pristine MgO(100), surface Mg atom (bonded to 5 O, and to Al of the adsorbate; 0.1 Å below the adsorbate-free surface's top heavy atom; one of 2 alike) beside the adsorbed product of the step AlMe3 → AlMe2* + Me*, coverage 0.71 per nm² / r²SCAN ΔSCF on r²SCAN+rVV10 geometries (remark: its lab check passed, but had no case like this; the product may have lower forms) / Mg 2p3/2 CLS relative to the substrate component 0.45 eV / Mg 2p3/2 CLS in the initial-state approximation, relative to the substrate peak 0.43 eV / final-state contribution to the Mg 2p3/2 core-level shift relative to the substrate peak 0.02 eV